DFT results

1. uranium ruthenium boride (URu3B2) [P6/mmm], 99Ru Mössbauer parameters: r²SCAN isomer shift against Ru metal (Ru) -0.14 mm/s, quadrupole coupling (Ru) -0.47 mm/s, field gradient Vzz (Ru) -6.09 ×10²¹ V/m², field gradient's asymmetry (Ru) 0.96
2. praseodymium ruthenium oxide (Pr3RuO7) [Amm2], 99Ru Mössbauer parameters: r²SCAN isomer shift against Ru metal (Ru) 0.02 mm/s, quadrupole coupling (Ru) 0.68 mm/s, field gradient Vzz (Ru) 8.72 ×10²¹ V/m², field gradient's asymmetry (Ru) 0.09
3. VMnRu2 [Fm-3m], 99Ru Mössbauer spectrum: r²SCAN isomer shift against Ru metal (Ru) -0.04 mm/s, quadrupole coupling (Ru) 0.00 mm/s
4. strontium ruthenium rhodium silicide (Sr2RuRh3Si4) [P-4m2], 99Ru Mössbauer parameters: r²SCAN isomer shift against Ru metal (Ru) -0.34 mm/s, quadrupole coupling (Ru) 0.30 mm/s, field gradient Vzz (Ru) 3.91 ×10²¹ V/m², field gradient's asymmetry (Ru) 0.00
5. silver ruthenium oxide (Ag2RuO4) [C2/m], 99Ru Mössbauer parameters: r²SCAN isomer shift against Ru metal (Ru) 0.14 mm/s, quadrupole coupling (Ru) 0.56 mm/s, field gradient Vzz (Ru) 7.18 ×10²¹ V/m², field gradient's asymmetry (Ru) 0.82
6. calcium ruthenium nitride (Ca4RuN4) [P-1], 99Ru Mössbauer parameters: r²SCAN isomer shift against Ru metal (Ru) 0.12 mm/s, quadrupole coupling (Ru) 1.69 mm/s, field gradient Vzz (Ru) 21.9 ×10²¹ V/m², field gradient's asymmetry (Ru) 0.23
7. Zr-Ru-Au compound Zr3Ru2Au [P4/mmm], 99Ru Mössbauer parameters: r²SCAN isomer shift against Ru metal (Ru) 0.00 mm/s, quadrupole coupling (Ru) 0.00 mm/s, field gradient Vzz (Ru) 0.036 ×10²¹ V/m², field gradient's asymmetry (Ru) 0.00
8. La-Ru-Zn compound La8RuZn2 [C2/m], 99Ru Mössbauer parameters: r²SCAN isomer shift against Ru metal (Ru) 0.20 mm/s, quadrupole coupling (Ru) 0.96 mm/s, field gradient Vzz (Ru) 12.4 ×10²¹ V/m², field gradient's asymmetry (Ru) 0.87
9. calcium nickel ruthenium boride (Ca3Ni6RuB2) [R-3m], 99Ru Mössbauer parameters: r²SCAN isomer shift against Ru metal (Ru) -0.05 mm/s, quadrupole coupling (Ru) -1.09 mm/s, field gradient Vzz (Ru) -14.1 ×10²¹ V/m², field gradient's asymmetry (Ru) 0.00
10. Mg2Hg2RuO6 [C2/m], 99Ru Mössbauer spectrum: r²SCAN isomer shift against Ru metal (Ru) -0.28 mm/s, quadrupole coupling (Ru) -0.24 mm/s, field gradient Vzz (Ru) -3.09 ×10²¹ V/m², field gradient's asymmetry (Ru) 0.32
11. lanthanum ruthenium germanide (La4RuGe) [C2/c], 99Ru Mössbauer parameters: r²SCAN isomer shift against Ru metal (Ru) 0.13 mm/s, quadrupole coupling (Ru) 1.16 mm/s, field gradient Vzz (Ru) 15.0 ×10²¹ V/m², field gradient's asymmetry (Ru) 0.06
12. La-Ru-Sn compound LaRuSn2 [Cmcm], 99Ru Mössbauer parameters: r²SCAN isomer shift against Ru metal (Ru) -0.43 mm/s, quadrupole coupling (Ru) -0.07 mm/s, field gradient Vzz (Ru) -0.95 ×10²¹ V/m², field gradient's asymmetry (Ru) 0.81
13. cesium potassium ruthenium oxide (Cs2K2RuO4) [C2/m], 99Ru Mössbauer parameters: r²SCAN isomer shift against Ru metal (Ru) 0.36 mm/s, quadrupole coupling (Ru) 0.07 mm/s, field gradient Vzz (Ru) 0.95 ×10²¹ V/m², field gradient's asymmetry (Ru) 0.99
14. Fe-Ru-Pt compound FeRuPt6 [C2/m], 99Ru Mössbauer parameters: r²SCAN isomer shift against Ru metal (Ru) -0.40 mm/s, quadrupole coupling (Ru) 0.24 mm/s, field gradient Vzz (Ru) 3.06 ×10²¹ V/m², field gradient's asymmetry (Ru) 0.63
15. calcium tin ruthenium oxide (Ca2SnRuO6) [P21/c], 99Ru Mössbauer parameters: r²SCAN isomer shift against Ru metal (Ru) -0.31 mm/s, quadrupole coupling (Ru) 1.30 mm/s, field gradient Vzz (Ru) 16.7 ×10²¹ V/m², field gradient's asymmetry (Ru) 0.05
16. Ru-Pd-Ga compound RuPdGa2 [Fm-3m], 99Ru Mössbauer parameters: r²SCAN isomer shift against Ru metal (Ru) -0.68 mm/s, quadrupole coupling (Ru) 0.00 mm/s
17. cesium magnesium ruthenium chloride (CsMgRuCl6) [P312], 99Ru Mössbauer parameters: r²SCAN+rVV10 isomer shift against Ru metal (Ru) -0.66 mm/s, quadrupole coupling (Ru) 1.29 mm/s, field gradient Vzz (Ru) 16.6 ×10²¹ V/m², field gradient's asymmetry (Ru) 0.81
18. LaRu2Zn2C [P4/mmm], 99Ru Mössbauer spectrum: r²SCAN isomer shift against Ru metal (Ru) -0.32 mm/s, quadrupole coupling (Ru) 0.68 mm/s, field gradient Vzz (Ru) 8.80 ×10²¹ V/m², field gradient's asymmetry (Ru) 0.43
19. Y-Co-Ru-Ga compound YCoRuGa2 [I-4m2], 99Ru Mössbauer parameters: r²SCAN isomer shift against Ru metal (Ru) -0.31 mm/s, quadrupole coupling (Ru) 0.53 mm/s, field gradient Vzz (Ru) 6.84 ×10²¹ V/m², field gradient's asymmetry (Ru) 0.00
20. La-Mg-Ru compound La2Mg3Ru2 [C2/m], 99Ru Mössbauer parameters: r²SCAN isomer shift against Ru metal (Ru) 0.12 mm/s, quadrupole coupling (Ru) 0.35 mm/s, field gradient Vzz (Ru) 4.58 ×10²¹ V/m², field gradient's asymmetry (Ru) 0.17
21. Mg-Cr-Ru compound MgCrRu2 [P4/mmm], 99Ru Mössbauer parameters: r²SCAN isomer shift against Ru metal (Ru) -0.11 mm/s, quadrupole coupling (Ru) 0.07 mm/s, field gradient Vzz (Ru) 0.89 ×10²¹ V/m², field gradient's asymmetry (Ru) 0.00
22. manganese ruthenium silicide (Mn2RuSi) [F-43m], 99Ru Mössbauer parameters: r²SCAN isomer shift against Ru metal (Ru) -0.29 mm/s, quadrupole coupling (Ru) 0.05 mm/s, field gradient Vzz (Ru) 0.59 ×10²¹ V/m², field gradient's asymmetry (Ru) 0.00
23. Mg-Ru-Sn compound MgRu2Sn [P4/mmm], 99Ru Mössbauer parameters: r²SCAN isomer shift against Ru metal (Ru) -0.63 mm/s, quadrupole coupling (Ru) -0.08 mm/s, field gradient Vzz (Ru) -1.07 ×10²¹ V/m², field gradient's asymmetry (Ru) 0.36
24. Er2RuIn [P4/mmm], 99Ru Mössbauer spectrum: r²SCAN isomer shift against Ru metal (Ru) -0.12 mm/s, quadrupole coupling (Ru) 0.42 mm/s, field gradient Vzz (Ru) 5.47 ×10²¹ V/m², field gradient's asymmetry (Ru) 0.00